## Cs2SnPbCl3Br3 [Pm]
LAK results
theoretical energy gap: 1.9 eV

## MgSnO3 [R3c], -3% [0001] uniaxial strain, lateral dimensions fixed
PBE0@PBE results
theoretical energy gap: 4.9 eV
measured: MgSnO3 (phase not stated): optical gap 3.38 eV (film, direct allowed, spray-deposited from 1:1 Mg:Sn solution, annealed at 500 C, Tauc plot)

## Y2GeSiO7 [Cm], (010) in-plane biaxial strain of -0.75%
LAK results
theoretical energy gap: 5.0 eV

## rutile GeO2 [P4_2/mnm], +3% (001) biaxial strain, out-of-plane dimension fixed
PBE results
theoretical energy gap: 0.8 eV
measured: unstrained GeO2 (rutile, P42/mnm): optical gap 5.35 eV (direct-allowed transition)

## GaS [P6_3mc]
HSE06@PBE results
theoretical energy gap: 2.2 eV
measured: GaS (β): band gap 2.5 eV (indirect)

## Na4HgAs2 [R-3m], on the lattice of Na4HgP2
PBEsol results
theoretical energy gap: 0.7 eV

## In2GaAlN4 [P3m1]
HSE06 results
theoretical energy gap: 1.4 eV

## Cd2TeSe [P-4m2], -2.4% biaxial strain in the (110) plane
r2SCAN results
theoretical energy gap: 0.9 eV